a-InGaZnO4 obtained at a quenching rate of 270 K ps⁻¹, O atom (bonded to 2 In, 1 Ga and 1 Zn; 2.66 Å from the defect) at an O vacancy holding two H (charge 0; as two H on metals; the missing O was bonded to 2 Ga and 1 Zn; nearest metals Zn at 1.8 Å, Ga at 2.0 Å, Ga at 2.2 Å, In at 3.6 Å and Zn at 3.7 Å)
functional: HSE06 on r²SCAN geometries
remark: such values missed their lab check; a learned potential made the glass; includes a lasting rearrangement of the glass; the sign means little, as η is near 1
¹⁷O NMR quadrupolar coupling parameter C_Q: 2.33 MHz

amorphous In-Zn oxide (In:Zn = 2:1), O atom (neighbours Zn at 2.01 Å (which has 4 O), In at 2.11 Å (5 O), In at 2.20 Å (5 O), In at 2.32 Å (4 O); 3.29 Å from the defect) at an O vacancy (charge 0; the missing O was bonded to 3 In; nearest metals In at 1.4 Å, In at 2.1 Å, In at 2.4 Å, In at 3.3 Å and In at 3.3 Å)
functional: r²SCAN
remark: such values missed their lab check; a learned potential made the glass; the sign means little, as η is near 1
¹⁷O NMR quadrupolar coupling parameter C_Q: 1.51 MHz
EFG tensor asymmetry: 0.91

amorphous In-Ga-Zn oxide (In:Ga:Zn = 1:4:1), O atom (bonded to 1 In, 1 Ga and 1 Zn; 3.06 Å from the defect) at an O vacancy (charge +2; the missing O was bonded to 3 Ga; nearest metals Ga at 2.0 Å, Ga at 2.1 Å, Ga at 2.2 Å, Ga at 2.9 Å and Ga at 3.5 Å)
functional: r²SCAN
remark: such values missed their lab check; a learned potential made the glass; includes a lasting rearrangement of the glass
¹⁷O NMR quadrupolar coupling parameter C_Q: 4.58 MHz
EFG tensor asymmetry: 0.44

In-Ga-O in the amorphous phase (In:Ga at. ratio 3:1), O atom (bonded to 3 In; to 4 In without the defect; 2.81 Å from the defect) at an O vacancy (charge +2; the missing O was bonded to 3 In; nearest metals In at 2.2 Å, In at 2.3 Å, In at 2.3 Å, In at 3.6 Å and In at 3.6 Å)
functional: HSE06 on r²SCAN geometries
remark: such values missed their lab check; a learned potential made the glass; the sign means little, as η is near 1
¹⁷O NMR quadrupolar coupling parameter C_Q: 4.08 MHz

amorphous mixed oxide of indium, gallium and zinc in the atomic proportions 2:1:1, O atom (bonded to 2 In and 1 Ga at 1.81 to 2.12 Å), sample 6, generated by quenching, no defect introduced
functional: LAK on r²SCAN geometries
remark: such values missed their lab check; a learned potential made the glass
¹⁷O NMR quadrupolar coupling parameter C_Q: 5.08 MHz

amorphous In-Ga-Zn oxide (In:Ga:Zn = 3:1:2), O atom (bonded to 3 In and 1 Zn at 2.14 to 2.21 Å), defect-free, quenched sample 4
functional: r²SCAN
remark: such values missed their lab check; a learned potential made the glass
¹⁷O NMR quadrupolar coupling parameter C_Q: -2.79 MHz
EFG tensor asymmetry: 0.77

amorphous mixed oxide of indium, gallium and zinc in the atomic proportions 1:1:2, O atom (bonded to 1 In, 1 Ga and 1 Zn at 1.83 to 2.11 Å), sample 3, generated by quenching, no defect introduced
functional: LAK on r²SCAN geometries
remark: such values missed their lab check; a learned potential made the glass
¹⁷O NMR quadrupolar coupling parameter C_Q: -2.20 MHz

In-Zn-O in the amorphous phase (In:Zn at. ratio 1:3), O atom (of a hydroxyl; neighbours Zn at 1.96 Å (which has 4 O), In at 2.08 Å (5 O); H at 0.976 Å; 0.98 Å from the defect) at interstitial H (charge -1; as a hydroxyl; nearest metals Zn at 2.4 Å, Zn at 2.4 Å, In at 2.5 Å, In at 2.6 Å and Zn at 3.4 Å)
functional: LAK on r²SCAN geometries
remark: such values missed their lab check; a learned potential made the glass; it may ionize in a larger cell; metals trap two of the electrons, and in HSE06 such forms are almost never as stable as charge +1; the sign means little, as η is near 1
¹⁷O NMR quadrupolar coupling parameter C_Q: 6.50 MHz
EFG tensor asymmetry: 0.94